Calculated properties

| compound | symmetry | case | method | remark | γ_surf [J m⁻²] |
|---|---|---|---|---|---|
| CsI7(131) | Cmcm, no. 63 | - | r2SCAN+rVV10 | - | 0.1 |
| Cu2AlBSe4(103) | I-4, no. 82 | - | r²SCAN | - | 0.5 |
| Nd2PtO4(111) | Cmce, no. 64 | - | r²SCAN | may be polar | 1.3 |
| TlSb15Br48(010) | Cm, no. 8 | - | r2SCAN+rVV10 | - | 0.2 |
| Mg2GeO4 (magnesium orthogermanate) | Imma, no. 74 | (120)-oriented surface | r²SCAN | - | 1.7 |
| Ti3Mo3B4 | Amm2 | (011) surface | r²SCAN | - | 3.6 |
| YMgAg(11-21) | P-62m, no. 189 | - | r²SCAN | - | 1.0 |
| Hf2Se3(001) | Cc, no. 9 | - | r2SCAN+rVV10 | - | 0.9 |
| NdFeRu(101) | Imma, no. 74 | - | r2SCAN+rVV10 | - | 1.7 |
| ZrSn15O32(211) | Fmmm, no. 69 | - | r²SCAN | - | 1.7 |
| SrMg5(11-21) | P6/mmm, no. 191 | - | r²SCAN | - | 0.7 |
| Cu21Ag19(010) | P1, no. 1 | - | r²SCAN | - | 1.2 |
| CaO2 (calcium peroxide) | I4/mmm, no. 139 | (001)-oriented surface | r²SCAN | - | 0.2 |
| La3Pt8Ga3 | Pnnm | (310) surface | r2SCAN+rVV10 | - | 1.5 |
| AgSn3Se4(010) | Cmmm, no. 65 | - | RPBE | - | 0.1 |
| Mg4NiRh(312) | I422, no. 97 | non-spin-polarized | r2SCAN+rVV10 | - | 1.4 |
| Ca2CrNbO6 | P21/c | (11-1) surface | r²SCAN | - | 1.4 |
| RuAsSe | P21/c | (001) surface | r²SCAN | - | 1.1 |
| GdMg2Ir(001) | Cmcm, no. 63 | - | r²SCAN | - | 0.9 |
| LaIrSi-type BaPtAs(502) | - | - | r²SCAN | - | 0.7 |
| ZrRhSi(210) | Pnma, no. 62 | - | r²SCAN | - | 2.1 |
| NaBa7(O2)8(001) | I4mm, no. 107 | - | GGA-PBEsol | - | 0.3 |
| K2SrCdSb2(010) | Pmc21, no. 26 | - | r²SCAN | - | 0.3 |
| Sc3Cu2Ga | P-3m1 | (01-13) surface | r2SCAN+rVV10 | perhaps lowered by a distortion | 1.6 |
| Ti6MoRh5(010) | Cmmm, no. 65 | - | r²SCAN | - | 1.9 |
| K2Pt2Sn | C2/c | (111) surface | r2SCAN+rVV10 | - | 0.6 |
| Ag2BeSiTe4 | I-4 | (102) surface | r2SCAN+rVV10 | - | 0.5 |
| ZrTiIr(013) | Pnma, no. 62 | - | r²SCAN | - | 2.2 |
| Ti4ZnN2(0001) | R-3m, no. 166 | - | r²SCAN | - | 1.9 |
| Y2CuO4(100) | Cmce, no. 64 | - | r²SCAN | - | 1.4 |
| Rh6CuGa5(100) | Cmmm, no. 65 | - | r²SCAN | - | 1.7 |
| BaC2O2N4·3H2O(101) | Pnma, no. 62 | - | r2SCAN+rVV10 | - | 0.2 |